Calculated properties

1. In2Al2N3As (Pmm2, #25): PBEsol formation enthalpy -0.4 eV/atom
2. Y2SiC2N6 (C2/m, #12): vdW-DF-C09 formation enthalpy -0.9 eV/atom